Ag2CdTiS2Te2 (Fmm2) by r²SCAN+rVV10 (remark: doubtful: it includes the strain energy of another functional's geometry) -> formation energy -0.6 eV/atom
YLaNi4Ga2 (P-6m2) by DFT-PBEsol -> lowest optical phonon at the zone centre (negative if imaginary) 62.98 cm⁻¹, resistivity from phonons at 300 K (in the basal plane) 16.79 μΩ cm, resistivity from phonons at 300 K (along c) 45.39 μΩ cm, electron-phonon coupling constant λ 0.383, electrons' mean free path at 300 K 5.737 nm
B2 CoAl (Pm-3m), +3.6% shear strain between [110] and [001] by MEAM (force field) (remark: without LO-TO splitting) -> highest zone-center phonon 335 cm-1
CsYBiH (P3m1) by hybrid DFT (HSE06) -> calculated band gap 2.5 eV